First-principles data

We ran PBEsol on Au3Cu3Ni2 (space group P2/m, monoclinic) (remark: doubtful: it includes the strain energy of another functional's geometry) and found that its ΔH_mix relative to NiCu3 (R-3m) and NiAu3 (R-3m) is -27.76 meV atom⁻¹. We ran r²SCAN on Al5P2As3 (space group R3m, rhombohedral) and found that its formation energy from the elements is -0.67 eV atom⁻¹. When S substituting for N (site 1 of 4) in alpha-Si3N4 (space group P31c) (1 in 16) is calculated with r2SCAN+D4, the cell spin magnetic moment is 1 μB and the largest single-site spin moment (m_max) is 0.131 μB. We ran r2SCAN+D3(BJ)-ATM on a neutral Ga vacancy defect (site 2 of 3) in Ga3InSe4 (space group P21/m, monoclinic) (relative to the pure elements, supercell of 32 atoms) (remark: doubtful: it includes the strain energy of another functional's geometry) and found that its E_f is 3.11 eV. When TaNbMoWAs8 (space group Cm) is calculated with r²SCAN, the average distance d_avg from W to the 11 nearest atoms is 2.820 Å and the average distance d_avg from Mo to the 11 nearest atoms is 2.826 Å. When Pb4SeTe3 (space group P4/mmm, tetragonal) is calculated with LDA (remark: doubtful: it includes the strain energy of another functional's geometry), the formation energy from the elements is -0.41 eV atom⁻¹. We ran LDA on the NbTa2Ge3Si3(001) surface (space group C2, monoclinic) (20.1 Å thick film) and found that its work function Φ is 4.58 eV. We ran PBE on In2GaAlP3As (space group Cm) and found that its cell volume per atom is 24.3 A^3/atom. When IrNiGe (space group P4/nmm, tetragonal) is calculated with PBE (remark: doubtful: it includes the strain energy of another functional's geometry), the formation energy from the elements is -0.13 eV atom⁻¹. We ran PBE on the (100) surface plane of MnAs (manganese arsenide) (space group Pnma, orthorhombic) (5.4 Å thick film) (remark: doubtful: it includes the strain energy of another functional's geometry) and found that its specific surface energy is 1.57 J/m². When a Cr atom occupying a Fe lattice site in FeLiP (space group P4/nmm, tetragonal) (x_Cr = 25%) is calculated with LDA, the D(E) averaged from about 0.4 eV below to about 0.4 eV above EF is 0.684 states/eV per atom, the spin polarization around the Fermi energy is -22.87 %, the cell spin magnetic moment is 1.536 μB and the largest single-site spin moment (m_max) is 0.520 μB. We ran optB88-vdW on HfTe2 (space group P-3m1) and found that its D(E) averaged from about 0.4 eV below to about 0.4 eV above EF is 0.262 states/eV per atom. We ran PBEsol on the tetragonal strontium hafnate(100) surface (space group I4/mcm, tetragonal) (8.6 Å thick film) and found that its EA is 2.32 eV. We ran PBE on the (100) surface plane of MgO (magnesia) (space group P42/mnm, tetragonal) (8.3 Å thick film) and found that its E_vac − E_VBM is 5.49 eV. Experiment gives MgO (rock-salt, Fm-3m) an ionisation energy of 6.7 eV ((100) face). We ran LDA on the (110) surface plane of CaCl2 (calcium chloride) (space group Fm-3m, cubic) (9.4 Å thick film) and found that its specific surface energy is 0.41 J/m². We ran PBEsol on the GaInAsSb(11-20) surface (space group R3m, rhombohedral) (4.3 Å thick film) and found that its average nearest-neighbour interatomic distance is 2.522 Å, its slab thickness between the outermost nuclei is 3.145 Å and its shortest interatomic distance d_min is 2.404 Å.